Simulation summary

1. amorphous InGaZnO4 cooled from the melt at 3 K/ps, Zn atom (neighbours O at 1.88, 1.96 and 1.97 Å; nearest metal Zn at 2.87 Å; 2.32 Å from the defect) at an O vacancy with one H 4.1 Å away (charge 0; as H on metal; the missing O was bonded to 1 In, 1 Ga and 1 Zn; the metals nearest to the vacant site are In at 2.2 Å, Zn at 2.3 Å, In at 2.5 Å, Zn at 2.5 Å and Zn at 3.2 Å): HSE06 on r²SCAN geometries (remark: not checked against measurements; a learned potential made the glass; the structure isn't a minimum in HSE06; it may ionize in a larger cell; the isotropic part lacks core polarization; this form is never the stable one in HSE06) isotropic HFCC of ⁶⁷Zn 46.9 MHz, ⁶⁷Zn hyperfine coupling Axx (smallest-magnitude principal value) 44.5 MHz, ⁶⁷Zn hyperfine principal value (intermediate in magnitude) 44.8 MHz, zinc-67 principal hyperfine parameter A of largest magnitude 51.4 MHz
2. ordered Hf0.5Zr0.5O2 (Cmmm, orthorhombic), interstitial Pd atom, growth conditions chosen to minimise the dopant's formation energy, Pd chemical potential 0 eV referenced to the element: r²SCAN with HSE06 band edges (remark: a lower state may be missing; not checked against measurements) midgap formation energy 3.63 eV
3. nickel adatom layer on the aluminum-terminated Ni2Al3(10-11) surface, periodic surface cell of 1.21 square nanometres: rev-vdW-DF2 (remark: at best metastable in rev-vdW-DF2) work function Φ at 24.0 nm⁻² 4.92 eV, average Bader charge per adsorbate at a coverage of 24.0 nm⁻² -0.49 e
4. hexagonal germanium oxide, B replacing Ge, charge state -1, C2 symmetry: RPBE at r²SCAN's lattice interatomic distance d_B–O from the defect B, averaged over 4 adjacent O atoms 1.495 Å
5. baddeleyite (zirconium oxide), La replacing Zr complexed with Sc replacing Zr, charge -1, spin 1/2, about C1 symmetry, nucleus: La with 7 O at 2.25 to 2.48 Å, part of the defect, 2.37 Å from the atom with the most spin: r²SCAN on HSE06 geometries (remark: this charge is never the stable one) integrated spin magnetization in the atom's Voronoi volume 0.024 electrons
6. hexagonal La2O3 (P-3m1), Al on La's site next to F on O's site, charge 0, spin 1/2, on the O site with 6 La at a mean 2.73 Å, about C1 symmetry, nucleus: La with 6 O at 2.34 to 2.94 Å and 1 F at 2.72 Å, with the most spin: HSE06 (remark: the cell is far too small for this state) integrated spin magnetization in the atom's Voronoi volume 0.136 electrons, s-projected spin magnetization within the atom's PAW sphere 0.002 electrons, l = 1 component of the spin population in the atom's PAW sphere 0.006 electrons, atomic d spin population ρd (PAW sphere) 0.051 electrons, atomic f spin population ρf (PAW sphere) 0.012 electrons
7. a-Ga-Zn-O (cation ratio Ga:Zn = 1:5), O atom (bonded to 1 Ga and 2 Zn at 1.80 to 1.98 Å), defect-free, melt-quenched sample 6: LAK on r²SCAN geometries (remark: such values missed their lab check; a learned potential made the glass) ¹⁷O QCC (C_Q) 4.01 MHz
8. AlN (aluminium nitride), Ca replacing Al complexed with Ga replacing Al, charge +1, spin 1, about C1 symmetry, nucleus: Ga with 4 N at 1.92 to 1.95 Å, part of the defect, 1.95 Å from the atom with the most spin: DD-PBE0 on HSE06 geometries CQ(⁶⁹Ga) 21.8 MHz, integrated spin magnetization in the atom's Voronoi volume -0.006 electrons
9. WC (tungsten monocarbide) (P-6m2, hexagonal), Pt replacing C: optB86b-vdW on r²SCAN geometries (remark: not checked against measurements) dissolution energy of Pt with bulk Pt and diamond as reference states 8.08 eV
10. the aqueous oxidation of the Si-Si bond of SiH(OH)2-SiH3 (a cluster model of silicon) by H2SO5, 3 further explicit waters, etchant at 1 mol/L, its parts already together, one-step oxidation: ωB97M-V/C-PCM//B3LYP-D4 (remark: this method missed its lab check; the change with temperature is unreliable) decadic logarithm of the Eyring–Polanyi rate per bond in s⁻¹ at 80 °C with the pre-formed etchant complex at 1 mol dm⁻³ -0.5, decadic logarithm of the Eyring–Polanyi rate per bond in s⁻¹ at 130 °C with the pre-formed etchant complex at 1 mol dm⁻³ -0.1
11. F penetration TS at TiSi(210) (Si/Ti-terminated), axes b < c < a, the most weakly bound atom of an adsorbed layer of 5.1 F atoms/nm² (5 per cell), with the others left on the surface, between its most stable site on the surface and that up to 2.15 Å deep: rev-vdW-DF2 wavenumber ν̃ of the lower of two localised F modes across the path in a static lattice 339 cm⁻¹, higher of the two F vibrational frequencies perpendicular to the path (host atoms fixed) 427 cm⁻¹
12. a-SiO2 terminated by OH at an areal density of 4.1 nm⁻², band of the rock of CH3 bonded to Si (mixed with the motion of the slab's own bonds; the 2nd highest in wavenumber of 3 such; 3 modes per cell) at the reacting site after the step O-H* + SiMe3(NC4H8) → O-SiMe2(NC4H8)* + CH4, slab model with a cell area of 1.5 nm²: r²SCAN+rVV10 (remark: such values missed their lab check in r2SCAN+rVV10; one small patch, and a learned potential made the glass; the product may have lower forms) min. harmonic freq. in the band 730 cm⁻¹, highest harmonic frequency in the band 749 cm⁻¹
13. bare NiSi(010), in the setting Pnma, whose b is the shortest axis, surface Ni atom (bonded to 4 Si, and to 2 C of the adsorbate; 0.1 Å above the adsorbate-free surface's top heavy atom) beside intact adsorbed CoCp2, coverage 0.89 per nm²: PBEsol ΔSCF on r²SCAN+rVV10 geometries (remark: its lab check passed, but had no case like this; the thin slab distorts; the surface is metastable, as it has a lower form; partly dissociated, with a bond stretched by over 18%; its calibration, in a metal, may not carry over; a bond of the surface opens) Ni 2p3/2 binding energy (referenced to the Fermi level, calibrated to one measured line) 852.94 eV
14. P6₃mc phase of InN with 1.39% of its indium atoms replaced by silicon (4.5×10²⁰ cm⁻³), neutral dopants arranged periodically, fixed undoped r2SCAN cell, without spin-orbit interaction: LAK on r²SCAN geometries (remark: not checked against measurements) number of free electrons per dopant atom 1
15. bare ZrN(100), ordered monolayer of the thiol C12H26S (R-SH → RS* + ½ H2, R = dodecyl): rev-vdW-DF2 (remark: not checked against measurements; a small difference, which magnifies errors) ΔE per added molecule (3.18 → 3.82 molecules/nm², ΔE < 0 favorable) -3.1 eV, ΔE per added molecule (3.82 → 4.77 molecules/nm², ΔE < 0 favorable) -2.5 eV
16. Pt2Al3 (P-3m1), O at a vacancy of Pt near Pt on Al's site, replacing one 1a Al atom: r²SCAN distance from the O defect atom to the nearest Pt site of the perfect lattice 1.29 Å
17. IrO2 (iridium dioxide) (P42/mnm, tetragonal), Ta diffusion by exchange with a vacancy, Ir-site substitutional–vacancy pair, vacancy also on the Ir site: r²SCAN Bader charge of Ta in the lowest-energy configuration 2.95 e, magnetic moment of Ta in the lowest-energy state 0 μ_B, relaxation volume in the lowest-energy state 1.0 Å³, shortest Ta-O distance in the lowest-energy state 1.83 Å
18. Si2H6 adsorbed on chlorinated m-HfO2(-111) (2.3 nm⁻² terminal Cl, 6.9 nm⁻² bridging Cl), 0.76 intact molecules per nm²: rev-vdW-DF2//r²SCAN+rVV10 (remark: not checked against measurements) adsorption energy, defined as E(adsorbate/surface) − E(surface) − E(free adsorbate) -0.29 eV
19. a 6-atom Ru cluster on β-Si3N4(10-10) with 4.5 NH2 and 4.5 NH per nm², unreacted with the surface: HSE06+D3(BJ)//r²SCAN+rVV10 (remark: the same calculation in r2SCAN+rVV10 missed its lab check; the flat form isn't level) relative energy of the upright or heaped isomer with respect to the flat-lying isomer -2.24 eV
20. polar Pca2₁ phase of Hf0.5Zr0.5O2 with 6.25 cat.% Mg and compensating vacancies on 3.12% of O sites, lattice-matched to the polar phase's (001) plane under 0% biaxial strain, own minimum-energy orientation, cation disorder from a single Hf15Zr15Mg2O62 SQS: r²SCAN+rVV10 (remark: not checked against measurements) minimum pseudocubic lattice parameter 5.045 Å, intermediate pseudocubic lattice parameter 5.078 Å, longest pseudocubic lattice parameter 5.220 Å
21. amorphous 1:1:4 indium-gallium-zinc oxide, Zn atom (bonded to 4 O at 1.95 to 2.07 Å), defect-free, melt-quenched sample 5: r²SCAN with semicore states (remark: such values missed their lab check; a learned potential made the glass; the sign means little, as η is near 1) C_Q(⁶⁷Zn) -16.0 MHz
22. a-In-Ga-O (cation ratio In:Ga = 1:1), O atom (bonded to 2 In and 1 Ga at 1.83 to 2.16 Å), defect-free, melt-quenched sample 7: LAK on r²SCAN geometries (remark: such values missed their lab check; a learned potential made the glass) ¹⁷O QCC (C_Q) 5.74 MHz
23. clean (001)-oriented C54 TiSi2 surface, surface Ti atom (bonded to 8 Si, and to N of the adsorbate; 0.1 Å above the adsorbate-free surface's top heavy atom; one of 2 alike) beside intact adsorbed Ti(NMe2)4, areal coverage of 0.64 per square nanometer: r²SCAN on r²SCAN+rVV10 geometries (remark: the thin slab distorts; the surface is metastable, as it has a lower form; partly dissociated, with a bond stretched by over 18%) ground-state q_Bader(Ti) 1.42 e, Bader atomic charge q(Ti) in the core-hole final state, hole charge counted 1.01 e
24. amorphous In-Ga oxide (In:Ga = 1:2), O atom (bonded to 1 In and 2 Ga; 3.88 Å from the defect) (the lower in coupling of 2 such) at an O vacancy holding two H (charge +2; as one H on metal and a hydroxyl; the missing O was bonded to 2 Ga; nearest metals Ga at 1.8 Å, Ga at 2.0 Å, Ga at 2.7 Å, In at 3.3 Å and In at 3.5 Å): r²SCAN (remark: such values missed their lab check; a learned potential made the glass) ¹⁷O QCC (C_Q) 5.02 MHz, quadrupole asymmetry parameter η 0.61
25. reaction Ti(N(CH3)2)2Cl2* → Ti(N(CH3)2)2Cl* + Cl* on Al-terminated Al3Ti(110) precovered with 5.0 C2H5 per nm², periodic surface cell of 1.4 square nanometres: harmonic transition-state theory on rev-vdW-DF2 (remark: this method missed its lab check on clean surfaces' barriers; only an estimate, as no saddle converged; may be too fast, as any rise to the separated fragments isn't counted) log10 k_fwd (s⁻¹) at 200 °C 1.0, log10 k_fwd (s⁻¹) at 300 °C 2.8, log10 k_fwd (s⁻¹) at 400 °C 4.0, log10(sr) at 300 °C, with sr the reactive sticking coefficient without blocking by the layer -11.1
26. Th diffusion along the coincidence interface of Ir(111) with TiN(001), commensurate 16:11 interface supercell, rotated 4.3°, TiN strained 3.6%/0.3%: r²SCAN (remark: this method missed its lab check; an idealized interface) Arrhenius activation energy for diffusion along [-101], including any point-defect formation term 3.25 eV, Arrhenius activation energy for diffusion along [1-21], including any point-defect formation term 3.25 eV, minimum activation energy over directions, referenced to bulk diffusion 0.26 eV, segregation-corrected activation energy difference, Qgb + E_seg − Q_bulk (easiest direction) -1.49 eV
27. amorphous 4:1:1 indium-gallium-zinc oxide, O atom (bonded to 4 In; 2.90 Å from the defect) at an O vacancy holding one H (charge +1; as H on metal; the missing O was bonded to 3 In and 1 Zn; nearest metals In at 2.2 Å, In at 2.3 Å, Zn at 2.5 Å, In at 2.6 Å and Ga at 3.3 Å): HSE06 on r²SCAN geometries (remark: such values missed their lab check; a learned potential made the glass) ¹⁷O QCC (C_Q) -1.70 MHz
28. hydroxylated α-Al2O3(0001) surface with 15.3 bridging OH groups per nm², band of the bend of OH bonded to two Al and Ru (the lower in wavenumber of 2 such; one mode per cell) at the reacting site after the step Ru(chd)(CO)3 → Ru(chd)(CO)2* + CO (chd = 1,3-cyclohexadiene), slab model with a cell area of 1.4 nm²: rev-vdW-DF2 (remark: not checked against measurements; the product may have lower forms) IR intensity per cell with the field normal to the surface 2.6 km/mol
29. Ge–O bond cleavage in GeF3-OSiH3 (a cluster model of SiGe oxide) by HF in aqueous solution, 1 M etchant, 3 more waters treated explicitly, associative channel: r²SCAN-D4/SMD//B3LYP-D4 (remark: this method missed its lab check) ΔG for forming the first intermediate, an adduct, from the separate reactants at 25 °C -35.8 kJ/mol, ΔG(separated reactants → TS2) for Ge–O bond formation with transfer of H at 25 °C -26.4 kJ/mol
30. diamond cubic Si (Fd-3m), B on Si's site next to interstitial Mn, charge 0, Cs but nearly C3v symmetry, local vibrational mode: the 2nd highest of 3: r²SCAN (remark: less sure, as it changed much in a smaller cell) harmonic vibrational frequency shift on substituting ¹⁰B for the defect's ¹¹B 17.5 cm⁻¹, Δω_harm (²⁸Si→³⁰Si, one Si at 2.13 Å from defect B) -2.4 cm⁻¹
31. a-In-Zn-O (cation ratio In:Zn = 2:1), 11 non-hydroxyl O atoms (those within 4 Å of the defect) at interstitial H (charge -1; as a hydroxyl; nearest metals In at 2.4 Å, In at 2.6 Å, Zn at 2.7 Å, Zn at 2.7 Å and In at 2.8 Å): r²SCAN (remark: not checked against measurements; a learned potential made the glass; it may ionize in a larger cell; metals trap two of the electrons, and in HSE06 such forms are almost never as stable as charge +1; without the cell's charged background, about 0.2 eV higher per unit of positive charge) mean initial-state ΔEB(O 1s) relative to the same atoms with no defect 0.00 eV
32. amorphous 3:1:1 indium-gallium-zinc oxide, O atom (bonded to 1 In, 1 Ga and 2 Zn; to 2 In, 1 Ga and 2 Zn without the defect; 2.71 Å from the defect) at interstitial H (charge -1; as a hydroxyl; nearest metals Ga at 2.4 Å, Zn at 2.5 Å, In at 2.6 Å, In at 2.8 Å and In at 2.9 Å): HSE06 on r²SCAN geometries (remark: such values missed their lab check; a learned potential made the glass; it may ionize in a larger cell; metals trap two of the electrons, and in HSE06 such forms are almost never as stable as charge +1; includes a lasting rearrangement of the glass) ¹⁷O QCC (C_Q) 2.50 MHz